* In2Ti4N3 (space group R-3m, #166): LDA density ρ 6.81 g/cm³, decomposition energy (negative if stable) 31 meV/atom, DOS at E_F 0.39 per eV per atom